Simulation summary

1. reaction Ru(Me-amd)2(CO)2* → Ru(Me-amd)(CO)2* + Me-amd* on Ru(0001) precovered with 10.1 H per nm², 1.59 nm² cell, Me-amd: N,N'-dimethylacetamidinate: harmonic transition-state theory on r²SCAN+rVV10//rev-vdW-DF2 (remark: the same calculation in rev-vdW-DF2 missed its lab check on clean surfaces' barriers; the search may have missed a lower arrangement of the layer; DFT didn't follow the whole path; may be too fast, as any rise to the separated fragments isn't counted) log10 k_f(200 °C) in s⁻¹ 10.3, log10 k_f(300 °C) in s⁻¹ 10.9, log10 k_f(400 °C) in s⁻¹ 11.2, log10 of the reactive uptake coefficient at 300 °C, excluding site blocking by the layer 0.0
2. *CHCHCHCHCH + *O → *CHCHCCHCH + *OH on Mo(110): harmonic transition-state theory on RPBE//rev-vdW-DF2 common logarithm of the rate constant of the forward reaction in s⁻¹ per site, at 200 °C and unit coverages -1.5, common logarithm of the rate constant of the forward reaction in s⁻¹ per site, at 300 °C and unit coverages 1.0, common logarithm of the rate constant of the forward reaction in s⁻¹ per site, at 400 °C and unit coverages 2.8, log10 k_b (s⁻¹ per site, unit coverages) at 300 °C 6.6